First-principles data

gas-phase ligand-exchange reaction IrCl(CO)₃ + Al(CH₃)₃ → Ir(CH₃)(CO)₃ + Al(CH₃)₂Cl by PBE0-D3(BJ) on a saddle from the learned potential OrbMol-v2 (remark: not checked against measurements; DFT didn't confirm this saddle) => relative electronic energy ΔE of the singlet TS (separated reactants as zero) -36.2 kJ/mol
gas-phase oxidative addition of HCl to RhCl₃ to form RhHCl₄ by transition-state theory with Eckart tunneling on ωB97M-V//ωB97X-D3(BJ) (remark: this method missed its lab check on rates; a ground state's spin is unsure; needs a change of spin, so may be far slower; may be far slower at low pressure; a path in another spin may be far faster) => log_10 P_rxn per collision (triplet PES, T = 100 °C, high-pressure limit) -18.7, log_10 P_rxn per collision (triplet PES, T = 200 °C, high-pressure limit) -15.3, log_10 P_rxn per collision (triplet PES, T = 300 °C, high-pressure limit) -13.2, log_10 P_rxn per collision (triplet PES, T = 400 °C, high-pressure limit) -11.6
F interstitial in amorphous In-Ga-Zn-O (In:Ga:Zn = 2:2:1), site occupied as fluoride at defect charge -1, F shared by two In cations 2.13 and 2.14 Å away, electron chemical potential at the CBM, ½F₂ reference state by HSE06 (remark: a learned potential made the glass; not checked against measurements; one site in one model) => energy required to form the defect in charge state -1 -3.19 eV
the gas-phase dissociative ionization e⁻ + InMe2(dmae) → InMe2⁺ + dmae + 2 e⁻, dmae: 2-dimethylaminoethoxo by r²SCAN-D4//ωB97X-D3(BJ) (remark: not checked against measurements) => thermochemical threshold at 0 K 9.54 eV